First-principles data

With binary-encounter-Bethe (BEB) theory on Hartree-Fock orbitals with an ωB97M-V threshold, we obtain for gaseous MoO2(OEt) (name: ethoxodioxomolybdenum) (remark: not checked against measurements; Hartree-Fock's electronic state may differ from DFT's) an electron-impact ionization rate coefficient (Maxwellian electrons, kT = 2 eV) of 1.7e-16 m³/s, an electron-impact ionization rate coefficient (Maxwellian electrons, kT = 3 eV) of 1.5e-15 m³/s, an electron-impact ionization rate coefficient (Maxwellian electrons, kT = 5 eV) of 1.2e-14 m³/s and an electron-impact ionization rate coefficient (Maxwellian electrons, kT = 10 eV) of 7.1e-14 m³/s. With binary-encounter-Bethe (BEB) theory on Hartree-Fock orbitals with an ωB97M-V threshold, we obtain for gaseous PH(CF3) (name: hydrido(trifluoromethyl)phosphorus) (remark: not checked against measurements) an electron-impact ionization rate coefficient (Maxwellian electrons, kT = 2 eV) of 1e-16 m³/s, an electron-impact ionization rate coefficient (Maxwellian electrons, kT = 3 eV) of 9.2e-16 m³/s, an electron-impact ionization rate coefficient (Maxwellian electrons, kT = 5 eV) of 6.6e-15 m³/s and an electron-impact ionization rate coefficient (Maxwellian electrons, kT = 10 eV) of 4e-14 m³/s.